Calculated properties

Calculations on monoclinic Ga7As3Sb4 (Cm, no. 8) with PET-OMAD-S (machine-learned potential) yield an incompressibility of 53 GPa.